| compound | case | method | remark | transition-state energy (relative to the free gas and the empty glass) [eV] | activation barrier (from the molecule's lowest state beside the bond) [eV] |
|---|---|---|---|---|---|
| SiCO glass without hydrogen (carbon content 9 at.%, represented by Si42C10O64) | reaction Si-O + HBr → Si-Br + H-O of one molecule with one Si-O bond, site selected for a low-energy activated complex, Si–O distance 1.68 Å, first shell of 3 O and 1 C for the attacked Si and 2 Si for the leaving O, Si–O–Si = 125° | r²SCAN on r²SCAN+rVV10 geometries | barely checked against measurements; the glass is a bond-switching model; probably about 0.2 eV too low, to judge by coupled cluster on molecules | 0.44 | 0.63 |
| amorphous GeSe | reaction Ge-Se + HCl → Ge-Cl + H-Se of one molecule with one Ge-Se bond, at one 2.43 Å bond picked as typical, with the attacked Ge bonded to 2 Se and 1 Ge, and the leaving Se to 2 Ge at an angle of 104° to the bond | r²SCAN on r²SCAN+rVV10 geometries | barely checked against measurements; a learned potential made the glass; probably about 0.2 eV too low, to judge by coupled cluster on molecules; the attacked bond doesn't fully break | 1.22 | 0.65 |
| a-SiO2 (normal density, bond-switching model) | reaction Si-O + HBr → Si-Br + H-O of one molecule with one Si-O bond, site selected as typical, Si–O distance 1.61 Å, first shell of 4 O for the attacked Si and 2 Si for the leaving O, Si–O–Si = 146° | rev-vdW-DF2 on r²SCAN+rVV10 geometries | barely checked against measurements; the glass is a bond-switching model; probably about 0.2 eV too low, to judge by coupled cluster on molecules; the attacked bond doesn't fully break | 2.13 | 0.93 |
| borosilicate glass with four B to 15 Si (modelled as Si30B8O72) | reaction B-O + H2 → B-H + H-O of one molecule with one B-O bond, at one 1.37 Å bond picked for a low transition state, with the attacked B bonded to 3 O, and the leaving O to 1 B and 1 Si at an angle of 124° to the bond | r²SCAN+rVV10 | barely checked against measurements; the glass is a bond-switching model; probably about 0.2 eV too low, to judge by coupled cluster on molecules | 1.79 | 1.86 |